crystal  space group  theory  result
Cu₃FeZr₄  P4/mmm, tetragonal  r2SCAN  saturation magnetisation μ_0M_s 0.10 T; spin polarization at the Fermi level 3 %
PuAgLiBr₆  P3̄1c, trigonal  r²SCAN+U  abs(m_spin) on Pu (SOC) 3.86 μ_B; total spin magnetization with SOC 3.87 μB per formula unit
ZnAuGe  F4̄3m, cubic  r2SCAN  ε′(633 nm) -0.78; imaginary part of the relative permittivity at 633 nm 14
Ba2RhH5  I4mm  r2SCAN  principal component of the electric field gradient at the barium site 5.93 ×10²¹ V/m²; barium electric field gradient (EFG) asymmetry parameter 0.83; Ba NQCC (absolute value) 33.9 MHz; max. NQR freq. (Ba) 18.8 MHz; principal component of the electric field gradient at the rhodium site -2.91 ×10²¹ V/m²; rhodium electric field gradient (EFG) asymmetry parameter 0.00